gas-phase formation of GeH3NHN(CH3)2 and H2 from GeH4 and (CH3)2NNH2 by protonolysis; ωB97M-V//ωB97X-D3(BJ); Eckart tunneling factor at the highest transition state (100 °C): 4.3; Eckart tunneling factor at the highest transition state (200 °C): 2.2; Eckart tunneling factor at the highest transition state (300 °C): 1.7; Eckart tunneling factor at the highest transition state (400 °C): 1.4